Simulation summary

1. luzonite Ga3AlAs4 (P-43m), Cu on Al's site, an ordered alloy: HSE06 hybrid DFT d_min(Cu–As), q = 0 2.36 Å, off-center displacement of Cu (charge state 0) 0.08 Å, d_min(Cu–As), q = -1 2.38 Å, off-center displacement of Cu (charge state -1) 0.02 Å, d_min(Cu–As), q = -2 2.37 Å, off-center displacement of Cu (charge state -2) 0.01 Å